{"compound": "ZrPtSi", "space_group": "Pnma", "system": "As_Si, 1 of 8 replaced", "method": "PBEsol", "ΔE_sub [eV]": 0.66}
{"compound": "Cs2AuH5", "space_group": "I4mm", "system": "(100) surface, 6.2 Å film", "method": "HSE06", "electron affinity [eV]": 1.03}